crystal & symmetry & theory & remark & calculated G₀W₀ quasiparticle gap (excitonic effects neglected) [eV] \\
\hline
orthorhombic In$_5$As$_3$S$_3$ & Pmm2, #25 & G0W0 from r2SCAN, before the exciton & - & 1.12 \\
orthorhombic Nb$_2$Ba$_5$O$_{10}$ & Cmc2$_1$, #36 & G0W0 from r2SCAN, before the exciton & - & 4.66 \\
tetragonal Y$_3$Si$_6$N$_{11}$ & P4bm, #100 & G0W0 from r2SCAN, before the exciton & - & 4.80 \\
Te2SeO7 & Pmn21 & G0W0 from r2SCAN, before the exciton & - & 5.20 \\
tetragonal SnTiO$_4$ & P$\bar{4}$2$_1$m, #113 & G0W0 from r2SCAN, before the exciton & - & 3.73 \\
monoclinic AlYSe$_3$ & Pm, #6 & G0W0 from r2SCAN, before the exciton & - & 3.19 \\
Bi2TeO6 & Cmce & G0W0 from r2SCAN, before the exciton & - & 3.47 \\
Ho3ScO6 & R-3 & G0W0 from r2SCAN, before the exciton & 4f levels left out & 6.71 \\
HoTa3O9 & P21/m & G0W0 from r2SCAN, before the exciton & 4f levels left out & 5.28 \\
orthorhombic SiAs2 & Pbam & G0W0 from r2SCAN, before the exciton & - & 1.70 \\
HfW2O8 & C2/c & G0W0 from r2SCAN, before the exciton & - & 5.69 \\
ZnAl4As4Se & R3m & G0W0 from r2SCAN, before the exciton & - & 2.45 \\
spinel ZnIn2O4 & Fd-3m & G0W0 from r2SCAN, before the exciton & - & 3.27 \\
orthorhombic Ba2SiO4 & Pnma & G0W0 from r2SCAN, before the exciton & - & 7.48 \\
tetragonal ordered MgTe$_{0.8}$S$_{0.2}$ & I$\bar{4}$m2, #119 & G0W0 from r2SCAN, before the exciton & - & 3.93 \\
monoclinic Sm$_2$O$_3$ & - & G0W0 from r2SCAN, before the exciton & 4f levels left out & 5.89 \\